{"compound": "monoclinic K2LaAlTe4", "space_group": "C2/m", "method": "MACE-MPA-0+D3(BJ) (machine-learned potential)", "remark": "without LO-TO splitting", "ω_max(Γ) [cm⁻¹]": 192}
{"compound": "tetragonal TiPd2Mg", "space_group": "P4/mmm", "method": "MACE-MPA-0 (machine-learned potential)", "remark": "without LO-TO splitting", "ω_max(Γ) [cm⁻¹]": 249}
{"compound": "ZrSnS4", "system": "sheet, +0.8% uniaxial strain in its plane, at right angles to a shortest lattice vector", "method": "r²SCAN", "remark": "without LO-TO splitting", "ω_max(Γ) [cm⁻¹]": 351}
{"compound": "monoclinic AuCr2MnO4", "space_group": "C2/m", "method": "MACE-MPA-0 (machine-learned potential)", "remark": "without LO-TO splitting", "ω_max(Γ) [cm⁻¹]": 536}